{"compound": "CaYbH₂Cl₂", "space_group": "P4mm, #99", "method": "DFT-r2SCAN", "avg. Bader vol. (Ca) [Å³]": 12.9, "avg. Bader vol. (Yb) [Å³]": 15.6, "avg. Bader vol. (H) [Å³]": 9.4, "avg. Bader vol. (Cl) [Å³]": 25.6}
{"compound": "InAlSb2", "space_group": "I-42d", "method": "r2SCAN+rVV10", "avg. Bader vol. (In) [Å³]": 27.0, "avg. Bader vol. (Al) [Å³]": 10.3, "avg. Bader vol. (Sb) [Å³]": 44.8}
{"compound": "Ca₃NiAu", "space_group": "C2/m, #12", "method": "DFT-r2SCAN", "avg. Bader vol. (Ca) [Å³]": 18.4, "avg. Bader vol. (Ni) [Å³]": 31.6, "avg. Bader vol. (Au) [Å³]": 45.3}
{"compound": "Mo₂CuGa₅", "space_group": "P4̄m2, #115", "method": "DFT-r2SCAN", "avg. Bader vol. (Mo) [Å³]": 16.4, "avg. Bader vol. (Cu) [Å³]": 12.7, "avg. Bader vol. (Ga) [Å³]": 14.1}
{"compound": "Hf₃Zr", "space_group": "P6₃/mmc, #194", "method": "DFT-r2SCAN", "avg. Bader vol. (Hf) [Å³]": 23.6, "avg. Bader vol. (Zr) [Å³]": 19.8}
{"compound": "LaZnNiFeO₆", "space_group": "Cm, #8", "method": "r2SCAN+U", "avg. Bader vol. (La) [Å³]": 16.5, "avg. Bader vol. (Zn) [Å³]": 9.8, "avg. Bader vol. (Ni) [Å³]": 7.8, "avg. Bader vol. (Fe) [Å³]": 6.5, "avg. Bader vol. (O) [Å³]": 11.0}
{"compound": "Sc₅Ge₂", "space_group": "C2/c, #15", "method": "DFT-r2SCAN", "avg. Bader vol. (Sc) [Å³]": 16.7, "avg. Bader vol. (Ge) [Å³]": 34.5}
{"compound": "Sr₂MnAlS₅", "space_group": "P1, #1", "method": "DFT-r2SCAN", "avg. Bader vol. (Sr) [Å³]": 18.5, "avg. Bader vol. (Mn) [Å³]": 10.8, "avg. Bader vol. (Al) [Å³]": 5.2, "avg. Bader vol. (S) [Å³]": 29.7}